When Fe3SO6 (space group #146) (pressurized to 15 GPa) is calculated with r²SCAN, the density of states within about 0.2 eV of the Fermi energy is 0.660 states/eV per atom, the spin polarization near the Fermi level is -38.26 % and the largest local spin magnetic moment μ_spin is 3.840 μ_B.

When ZnLa2O4 (space group I4/mmm) is calculated with r²SCAN, the theoretical min. direct gap is 3.380 eV.